DFT results

At the HSE06 + spin-orbit coupling level, holes in Tl4O3 (P21/m) shows a thermopower at 900 K for a doping level of 1e+18 cm⁻³ of 690 μV/K, a thermopower at 900 K for a doping level of 1e+19 cm⁻³ of 508 μV/K, a thermopower at 900 K for a doping level of 1e+20 cm⁻³ of 314 μV/K and a thermopower at 900 K for a doping level of 1e+21 cm⁻³ of 139 μV/K.
At the HSE06 + spin-orbit coupling level, electrons in Hf2ZrN4 (Cmcm) shows a thermopower at 900 K for a doping level of 1e+18 cm⁻³ of -271 μV/K, a thermopower at 900 K for a doping level of 1e+19 cm⁻³ of -378 μV/K, a thermopower at 900 K for a doping level of 1e+20 cm⁻³ of -199 μV/K and a thermopower at 900 K for a doping level of 1e+21 cm⁻³ of -57 μV/K.
At the r²SCAN + spin-orbit coupling level, holes in SrP3 (C2/m) (remark: The undoped crystal's own electrons and holes change the coefficient by 10 μV/K or more up to 10¹⁸ per cm³ at 600 K and up to 10¹⁹ at 900 K, and the second set's often at heavier doping and lower temperature too. Those values, of which some even have their sign reversed, hang on the gap, and on giving electrons and holes the same relaxation time. r2SCAN usually makes a gap too narrow. HSE06 gives these bands a gap of 0.96 eV) shows a thermopower at 900 K for a doping level of 1e+18 cm⁻³ of -44 μV/K, a thermopower at 900 K for a doping level of 1e+19 cm⁻³ of 291 μV/K, a thermopower at 900 K for a doping level of 1e+20 cm⁻³ of 271 μV/K and a thermopower at 900 K for a doping level of 1e+21 cm⁻³ of 75 μV/K.
According to HSE06 + spin-orbit coupling, holes in In2P2O7 (P21/c) (remark: The holes are so heavy that they may hop rather than move in bands, which the calculation assumes) has a thermopower at 900 K for a doping level of 1e+18 cm⁻³ of 801 μV/K, a thermopower at 900 K for a doping level of 1e+19 cm⁻³ of 603 μV/K, a thermopower at 900 K for a doping level of 1e+20 cm⁻³ of 404 μV/K and a thermopower at 900 K for a doping level of 1e+21 cm⁻³ of 207 μV/K.
According to r²SCAN + spin-orbit coupling, electrons in Ba2SnOF6 (Cc) has a thermopower at 900 K for a doping level of 1e+18 cm⁻³ of -595 μV/K, a thermopower at 900 K for a doping level of 1e+19 cm⁻³ of -397 μV/K, a thermopower at 900 K for a doping level of 1e+20 cm⁻³ of -208 μV/K and a thermopower at 900 K for a doping level of 1e+21 cm⁻³ of -71 μV/K.
According to HSE06 + spin-orbit coupling, electrons in Ba2CaGa2P4 (C2/m) has a thermopower at 900 K for a doping level of 1e+18 cm⁻³ of -422 μV/K, a thermopower at 900 K for a doping level of 1e+19 cm⁻³ of -397 μV/K, a thermopower at 900 K for a doping level of 1e+20 cm⁻³ of -214 μV/K and a thermopower at 900 K for a doping level of 1e+21 cm⁻³ of -41 μV/K.
According to r²SCAN + spin-orbit coupling, electrons in LiLa2SbO6 (P21/c) has a thermopower at 900 K for a doping level of 1e+18 cm⁻³ of -672 μV/K, a thermopower at 900 K for a doping level of 1e+19 cm⁻³ of -474 μV/K, a thermopower at 900 K for a doping level of 1e+20 cm⁻³ of -280 μV/K and a thermopower at 900 K for a doping level of 1e+21 cm⁻³ of -109 μV/K.
According to HSE06 + spin-orbit coupling, holes in Tl3TaS4 (I-43m) has a thermopower at 900 K for a doping level of 1e+18 cm⁻³ of 798 μV/K, a thermopower at 900 K for a doping level of 1e+19 cm⁻³ of 600 μV/K, a thermopower at 900 K for a doping level of 1e+20 cm⁻³ of 402 μV/K and a thermopower at 900 K for a doping level of 1e+21 cm⁻³ of 206 μV/K.
At the HSE06 + spin-orbit coupling level, electrons in Y2ScIn3Te6 (C2/m) shows a thermopower at 900 K for a doping level of 1e+18 cm⁻³ of 17 μV/K, a thermopower at 900 K for a doping level of 1e+19 cm⁻³ of 3 μV/K, a thermopower at 900 K for a doping level of 1e+20 cm⁻³ of -118 μV/K and a thermopower at 900 K for a doping level of 1e+21 cm⁻³ of -123 μV/K.
According to HSE06 + spin-orbit coupling, holes in Ba2GeSe2S2 (P21/m) has a thermopower at 900 K for a doping level of 1e+18 cm⁻³ of 654 μV/K, a thermopower at 900 K for a doping level of 1e+19 cm⁻³ of 456 μV/K, a thermopower at 900 K for a doping level of 1e+20 cm⁻³ of 263 μV/K and a thermopower at 900 K for a doping level of 1e+21 cm⁻³ of 95 μV/K.
At the r²SCAN + spin-orbit coupling level, holes in Mg2WO5 (Cmcm) shows a thermopower at 900 K for a doping level of 1e+18 cm⁻³ of 762 μV/K, a thermopower at 900 K for a doping level of 1e+19 cm⁻³ of 563 μV/K, a thermopower at 900 K for a doping level of 1e+20 cm⁻³ of 367 μV/K and a thermopower at 900 K for a doping level of 1e+21 cm⁻³ of 183 μV/K.
According to r²SCAN + spin-orbit coupling, holes in BaSr2As4 (Fdd2) (remark: The undoped crystal's own electrons and holes change the coefficient by 10 μV/K or more up to 10¹⁸ per cm³ at 600 K and up to 10¹⁹ at 900 K, and the second set's often at heavier doping and lower temperature too. Those values, of which some even have their sign reversed, hang on the gap, and on giving electrons and holes the same relaxation time. r2SCAN usually makes a gap too narrow. HSE06 gives these bands a gap of 1.11 eV) has a thermopower at 900 K for a doping level of 1e+18 cm⁻³ of -249 μV/K, a thermopower at 900 K for a doping level of 1e+19 cm⁻³ of 381 μV/K, a thermopower at 900 K for a doping level of 1e+20 cm⁻³ of 364 μV/K and a thermopower at 900 K for a doping level of 1e+21 cm⁻³ of 171 μV/K.